Computed values

| crystal | space group | system | method | computed bandgap [eV] |
|---|---|---|---|---|
| ordered Sn0.1Si0.4Ge0.5 | R3m, no. 160 | biaxial ε∥ = -3%, (0001) plane | DFT-LDA | 0.00 |
| Pb4S2SeTe | Cmmm | - | DFT-LDA | 0.00 |
| stannic selenide (SnSe2) | - | ultrathin sheet, isotropic in-plane strain of +3% | DFT (PBE) | 0.86 |
| WNbSe3Te | P3m1, no. 156 | +2.25% biaxial strain in (0001), no Poisson relaxation | optB88-vdW | 0.00 |